Calculated properties

According to HSE, the (100) surface of MnZn2N3 (Cmc21) (9.4 Å film) (remark: not the ground state) has a maximum atom-resolved spin moment of 1.923 μB. According to LDA, the (100) surface of Rb3O4F (I4/mmm) (10.1 Å film) (remark: doubtful: it includes the strain energy of another functional's geometry) has a specific surface energy of 0.40 J m-2. According to optPBE-vdW, the (11-20) surface of Cd3ZnSTe3 (R3m) (8.8 Å film) has an ionization energy of 5.57 eV. According to LDA, IrPt (I4₁/amd) (remark: doubtful: it includes the strain energy of another functional's geometry) has a ΔE_f of 0.07 eV atom⁻¹. At the MACE-MPA-0 (machine-learned potential) level, BaLaVO₄ (Cmcm) shows an ω_max(Γ) of the simulation cell of 545.2 cm^-1. According to HSE, nickel at the titanium position in C54-TiSi₂ (1 in 12) has an average DOS within approximately ±0.4 eV of the Fermi level of 0.271 states/eV per atom. According to HSE, La₆CSb₂ (Fm3̄m) has a calculated band-gap energy of 0.00 eV. According to r2SCAN+SOC, a neutral Li interstitial in SnSi5 (Cmc21) (36-atom cell) has an average DOS within approximately ±0.4 eV of the Fermi level of 0.165 states/eV per atom. According to r2SCAN+D3(BJ)-ATM, a sheet of ScOBr (Pmmn) (3 layers) (remark: doubtful: the cell may not be fully relaxed) has a calculated band-gap energy of 3.74 eV. At the r²SCAN level, Ba₃ZnInGe₂ (C2/c) shows an average DOS within approximately ±0.4 eV of the Fermi level of 0.523 states/eV per atom and a mixing energy relative to Ba₃Zn₂Ge₂ and Ba₃In₂Ge₂ in the Immm structure of 0.415 meV/atom. According to r2SCAN-L, a neutral tin-on-tellurium antisite defect (next to 1 Sn and 2 Zr) in ZrSnTe₄ (Imma) (24-atom cell) has an average DOS within approximately ±0.4 eV of the Fermi level of 0.397 states/eV per atom. According to HISS, a (001) slab of Ti₆CO₂ (Pnnm) (8.9 Å film) has an average DOS within approximately ±0.2 eV of the Fermi level of 0.461 states/eV per atom. According to GGA-PBEsol, zirconium at the scandium position (next to 3 La and 9 Sc) in La₂Sc₃ (R3̄m) (1 in 21) has an average DOS within approximately ±0.4 eV of the Fermi level of 1.344 states/eV per atom. According to GGA-PBEsol, Pd3Ge4 (R-3m) has a B_0 of 126 GPa. According to HSE, a neutral O vacancy (site 4 of 4) in LaYSc2O6 (Pmn21) (40-atom cell) has a mean outward displacement of first-shell atoms from the defect site of 0.042 Å and a largest atomic shift in the host crystal of 0.068 Å. At the HSE level, YSc₂Ti₃Pt₃ (Amm2) shows an average DOS within approximately ±0.4 eV of the Fermi level of 0.529 states/eV per atom.